Calculated properties

At the rev-vdW-DF2 level, the transition state for diffusion of B into the ferromagnetic Ni(111) surface (2.1 B atoms/nm², between its most stable site up to 2.15 Å deep and that 2.15 to 4.3 Å deep) shows a B local-mode frequency, lower of two normal to the migration path, host frozen of 453 cm^-1 and a higher frequency of the two B modes orthogonal to the reaction coordinate in a rigid host of 678 cm^-1.